V2CrPt8 (space group C2/m)
functional: r²SCAN
states at Fermi level with spin-orbit coupling: 0.85 per eV per atom
cohesive energy with spin-orbit coupling: 5.34 eV/atom

Cu2Au2Bi (space group P4/mbm)
functional: r²SCAN
states at Fermi level with spin-orbit coupling: 0.26 per eV per atom

NiRuPt2 (space group Pmmm)
functional: r²SCAN
states at Fermi level with spin-orbit coupling: 1.12 per eV per atom
cohesive energy with spin-orbit coupling: 5.25 eV/atom

BaPt6Si4 (space group P1)
functional: r²SCAN
states at Fermi level with spin-orbit coupling: 0.33 per eV per atom

Sc10In3Bi3 (space group P-62m)
functional: r²SCAN
states at Fermi level with spin-orbit coupling: 0.47 per eV per atom

Y3Rh2IrIn3 (space group P-62m)
functional: r²SCAN
states at Fermi level with spin-orbit coupling: 0.61 per eV per atom

Rh4Ir3Zn (space group C2/m)
functional: r²SCAN
states at Fermi level with spin-orbit coupling: 0.78 per eV per atom
cohesive energy with spin-orbit coupling: 5.32 eV/atom

Hf2Ru5B2Sb (space group P4/mbm)
functional: r²SCAN
states at Fermi level with spin-orbit coupling: 0.29 per eV per atom